1. rhombohedral CaCN2 (R-3m, no. 166): PET-OMat-S (machine-learned potential) isotropic shear modulus μ (Hill approximation) 22.60 GPa, Hill-averaged Young's modulus 60.94 GPa, C11 95.47 GPa, C12 31.69 GPa, C13 49.57 GPa, C33 191.3 GPa
2. GaBP2 (P3m1), -2% biaxial strain in the (0001) plane: DFT-PBEsol isotropic shear modulus μ (Hill approximation) 80.51 GPa, Hill-averaged Young's modulus 198.9 GPa, C11 229.0 GPa, C12 69.93 GPa, C13 53.12 GPa, C33 324.8 GPa